Calculated properties

orthorhombic VFe2BP (space group Cmcm) by PBE -> lattice constant a 3.254 Å, lattice constant b 8.531 Å, lattice constant c 7.618 Å
hexagonal ordered CaBr1.5I0.5 (space group P-6m2) by SevenNet-0 (machine-learned potential) -> lowest optical phonon at the zone centre (negative if imaginary) 31.88 cm⁻¹
orthorhombic ordered Sn0.5Ge0.5O2 (space group Cmmm), shear strain of +0.75% between the [100] and [001] directions by PBE -> energy relative to the unstrained cell 0.250 meV/atom, shear stress 0.929 GPa
rhombohedral LiCuBi2S6 (space group R3), (0001)-plane biaxial strain: +1.2% by PBEsol -> density of states within about 0.2 eV of the Fermi level 0.685 states/eV per atom, energy relative to the unstrained cell 1.153 meV/atom, mean in-plane stress, positive in tension 0.804 GPa